Simulation summary

Calculations on Ga2SeS (space group P3m1) (P3m1 order with 33% unlike pairs) with optB88-vdW (remark: doubtful: it includes the strain energy of another functional's geometry) yield an energy relative to the P-6m2 order with 33% unlike pairs of -0.385 meV/atom.